1. amorphous gallium zinc oxide with an atomic Ga:Zn ratio of 1:5, Ga atom (bonded to 4 O; 3.45 Å from the defect) at an O vacancy holding two H (charge 0; as two H on metals; the missing O was bonded to 4 Zn; nearest metals Zn at 1.7 Å, Zn at 1.8 Å, Zn at 2.8 Å, Zn at 2.9 Å and Zn at 3.7 Å): HSE06 on r2SCAN geometries (remark: such values missed their lab check; a learned potential made the glass) ⁷¹Ga quadrupole coupling constant (C_Q) -23.0 MHz
2. MFM capacitor at V = 0 (film: Pca21 Hf0.5Zr0.5O2 (001), both electrodes: W (110)), 8 cation layers thick, ordered alloy, bcc W strained to match the film, abrupt interfaces, single domain, polarization relative to cubic fluorite, 1/6 extra O per outermost cation at the top interface, P pointing away from that interface: RPBE on r2SCAN+rVV10 geometries (remark: the same calculation in HSE06 missed its lab check) n-type Schottky barrier with polarisation pointing away from the interface 1.42 eV, φBn at the interface where P points from the film into the electrode 1.69 eV, hole Schottky barrier height with polarization pointing away from the interface 2.73 eV, hole injection barrier at the electrode to which the polarization points 2.47 eV
3. perovskite CaTiO3 with 3 Hf for Ti in 8 formula units, one quasi-random cell, stress-free, space group P1, pseudocubic axes a ≤ b ≤ c: r2SCAN+rVV10 (remark: not checked against measurements; includes local shifts around the defects) mean polar displacement Δ_Ti along a 0.055 angstrom, mean Ti polar displacement along the b axis 0.037 angstrom, mean Ti polar displacement ⟨uc⟩ 0.021 angstrom
4. amorphous InGaZnO4, O atom (bonded to 1 Ga and 2 Zn at 1.83 to 1.96 Å), defect-free, quenched sample 2: HSE06 on r2SCAN geometries (remark: such values missed their lab check; a learned potential made the glass) C_Q(¹⁷O) 5.25 MHz
5. the aqueous cleavage of the Si-N bond of Si(NHSiH3)2F-NHSiH3 (a cluster model of silicon nitride) by water (helped by HF), 3 further explicit waters, etchant at 1 mol/L, associative path: PBE0-D3(BJ)/SMD//B3LYP-D4 (remark: this method missed its lab check) Gibbs free energy of TS3 (Si-N bond cleavage) relative to the separated reactants at 25 °C 35.0 kJ/mol, Gibbs free energy of the product complex relative to the separated reactants at 25 °C -13.2 kJ/mol
6. orthorhombic HfO2 [No. 29], H(i), charge state 0, total spin 1/2, approximate point group C1: PBEsol on HSE06 geometries (remark: this charge is never the stable one; the electron may be partly the host's own) total hydrogen spin population 0.25 electrons, total hafnium spin population 0.41 electrons, total oxygen spin population 0.33 electrons
7. one Li atom on free-standing monolayer 1H-MoS2 with two neighbouring empty S columns, where it lands, in a periodic sheet of 77 atoms: r2SCAN+rVV10 HOMO energy referenced to vacuum at the atom-bearing face -5.27 eV, lowest unoccupied level relative to vacuum on the atom side -4.67 eV
8. the gas-phase reaction Hf(NHMe)(OMe)3 → HfH(OMe)3 + HN=CH2: ωB97M(2)//PBE0-D3(BJ) (remark: not checked against measurements) ΔH_rxn at 298 K 194.2 kJ/mol